Simulation summary

When ZrRhAg2 [I4/mmm] is calculated with MS2, the cell volume per atom is 16.7 A^3/atom.
When WTa5C6 [C222] is calculated with PET-OMat-S (machine-learned potential) (remark: without LO-TO splitting), the highest Γ-point phonon frequency is 690 1/cm.
We ran GFN1-xTB (tight binding) on monoclinic GaAl₄BP₆ [Cm, no. 8] and found that its bulk elastic modulus is 79 GPa.
When tetragonal Li₃InAl₂Se₆ (lithium indium aluminum selenide) [I4̄, no. 82] is calculated with MACE-MPA-0 (machine-learned potential), the Voigt–Reuss–Hill shear modulus is 17.42 GPa, the Hill Young's modulus EH is 44.43 GPa, the second-order elastic constant C11 is 45.85 GPa, the second-order elastic constant C12 is 20.42 GPa, the second-order elastic constant C13 is 29.12 GPa and the second-order elastic constant C33 is 51.17 GPa.
When tetragonal SrCaSb (strontium calcium antimonide) [I4/mmm, no. 139] is calculated with HISS+SOC, the theoretical electronic band gap is 0.77 eV.
When HfPdCuIn [F-43m] is calculated with r2SCAN, the lattice constant a is 6.454 angstrom, the density is 11.45 g cm⁻³ and the nearest-neighbor distance averaged over all atoms is 2.795 angstrom.
We ran r2SCAN on trigonal LaAl₂B₂ (lanthanum aluminum boride) [P3̄m1, no. 164] (on the lattice of LaAl2C2) and found that its D(E) averaged from about 0.2 eV below to about 0.2 eV above EF is 0.383 states/eV per atom, its direction-averaged Drude plasma frequency is 4.740 eV, its Drude ħω_p (ab-plane component) is 4.801 eV, its ħω_p,c is 4.617 eV, its mean ρ0 × λ over crystal directions is 13.11 10⁻¹⁶ Ω m² and its basal-plane ρλ is 12.61 10⁻¹⁶ Ω m².
We ran LDA on orthorhombic Ti₄TaV₃Mn₂ intermetallic [Amm2, no. 38] (+3% uniaxial strain along [100], other dimensions held) and found that its theoretical electronic band gap is 0.00 eV.